- SrRhPb (Pnma, orthorhombic): r2SCAN net moment 0.0 μB/atom
- RbSH (P21/m): r2SCAN+rVV10 shear modulus 6 GPa, Young's modulus 16 GPa
- Fe2Co3Si (P-3m1): r2SCAN density 7.85 g/cm³, energy above competing phases 15 meV/atom, cohesive energy 5.03 eV/atom, states at Fermi level 0.22 per eV per atom
- L12 ScAl3 (Pm-3m), interstitial B: r2SCAN binding energy of one added B atom -1.59 eV, volume that one added B atom takes up 12.6 Å³, change of the cell's net moment with one B atom added 0.00 μB